DFT results

Sc7Co2Se2 (Imm2), (010) surface, 20.7 Å film by DFT (PBEsol) -> work function 3.84 eV
Zn5Pd6Fe (C2/m), neutral Pd-on-Zn antisite (Pd_Zn) (next to 2 Fe, 8 Pd and 2 Zn), 24-atom cell, μi = μi(pure element) by r2SCAN meta-GGA -> defect formation enthalpy ΔHf 0.45 eV
AuNb(100) (Cmme), t_film = 7.2 Å by rVV10 -> mean density of states in a window of roughly ±0.2 eV centred on EF 0.650 states/eV per atom
chalcopyrite CdGeAs2 (I-42d), Cd-site Bi (Bi_Cd), 1 of 8 replaced by DFT (PBEsol) (remark: doubtful) -> substitution energy 1.60 eV
B2 VRu (Pm-3m) by DFT-LDA -> mean density of states in a window of roughly ±0.4 eV centred on EF 1.550 states/eV per atom
Al2GaPdRh2Hf3(010) (Amm2), t_film = 18.6 Å by HSE06 hybrid DFT -> mean density of states in a window of roughly ±0.2 eV centred on EF 0.403 states/eV per atom
Sn2GaFe5 (Cmmm) by BEEF-vdW (remark: doubtful: it includes the strain energy of another functional's geometry) -> ΔE_mix vs. Cmmm Fe5Ga3 and Cmmm Fe5Sn3 8.004 meV per atom
Ni2NbSi2 (I4/mmm), neutral Nb-on-Ni antisite (Nb_Ni), 25-atom supercell by HSE06 hybrid DFT -> mean density of states in a window of roughly ±0.4 eV centred on EF 0.301 states/eV per atom